{"formula": "Al3GaAs3Sb", "sg": "Cm", "xc": "HSE06", "ΔH_mix relative to Ga4As3Sb (Pm) and Al4As3Sb (Pm) [meV per atom]": 1.318}